Calculated properties

Crystal & Space group & Method & Result \\
\hline
Pb7Sb2F20 & Imm2 & r²SCAN+rVV10 & lowest Γ-point optical vibrational wavenumber 24 cm^-1; frequency of the highest optical mode at the Γ point (LO–TO splitting included) 526 cm^-1; out-of-plane static relative permittivity εr 20.23 \\
Hg3MoO4 & P2/c & r²SCAN+rVV10 & lowest Γ-point optical vibrational wavenumber 6 cm^-1; frequency of the highest optical mode at the Γ point (LO–TO splitting included) 894 cm^-1 \\
Cu2MnTi2O8 & C2 & r²SCAN+U & lowest Γ-point optical vibrational wavenumber 121 cm^-1 \\
Gd2CuTiO6 & P21/m & DFT-r2SCAN & lowest Γ-point optical vibrational wavenumber 75 cm^-1 \\
CaMgMn2O4 & Pmn21 & DFT-r2SCAN & lowest Γ-point optical vibrational wavenumber 97 cm^-1 \\
alpha-Bi2O2(SeO3) & - & r²SCAN+rVV10 & lowest Γ-point optical vibrational wavenumber 18 cm^-1; frequency of the highest optical mode at the Γ point (LO–TO splitting included) 820 cm^-1 \\
Ba5In4Sb6 & Pmmn & r²SCAN+rVV10 & lowest Γ-point optical vibrational wavenumber 34 cm^-1; frequency of the highest optical mode at the Γ point (LO–TO splitting included) 184 cm^-1; average polar-mode frequency ⟨ω⟩ 99 cm^-1 \\
K2Mg3Te4 & C222 & r²SCAN+rVV10 & lowest Γ-point optical vibrational wavenumber 51 cm^-1; frequency of the highest optical mode at the Γ point (LO–TO splitting included) 325 cm^-1; average polar-mode frequency ⟨ω⟩ 79 cm^-1 \\